Calculated properties

HSE06 on r²SCAN geometries predicts that an In atom (bonded to 5 O; to 4 O without the defect; 3.20 Å from the defect) at interstitial H (charge -1; as a hydroxyl; nearest metals Zn at 2.6 Å, In at 2.7 Å, Ga at 2.7 Å, Zn at 2.8 Å and Ga at 2.9 Å) in low-density amorphous structure of InGaZnO4 at 4.75 grams per cubic centimetre (remark: such values missed their lab check, which had only other elements; a learned potential made the glass; metals trap two of the electrons, and in HSE06 such forms are almost never as stable as charge +1; includes a lasting rearrangement of the glass) has a ¹¹⁵In C_Q of -159 MHz.

r²SCAN with semicore states gives an In atom (bonded to 5 O at 2.09 to 2.16 Å) in amorphous In2O3 (defect-free, quenched sample 1) (remark: such values missed their lab check, which had only other elements; a learned potential made the glass) a ¹¹⁵In C_Q of 217 MHz.

DFT (r2SCAN) predicts that an In atom (bonded to 5 O at 2.02 to 2.34 Å) in amorphous In-Ga oxide (In:Ga = 3:1) (defect-free, quenched sample 2) (remark: such values missed their lab check, which had only other elements; a learned potential made the glass) has a ¹¹⁵In C_Q of 364 MHz and an asymmetry ηQ of the quadrupole coupling tensor of 0.58.

r²SCAN with semicore states predicts that an In atom (bonded to 6 O at 2.12 to 2.30 Å) in amorphous indium gallium zinc oxide with an atomic ratio of In:Ga:Zn = 10:1:1 (non-defective cell, melt-quench realization 3) (remark: such values missed their lab check, which had only other elements; a learned potential made the glass) has a ¹¹⁵In C_Q of -150 MHz.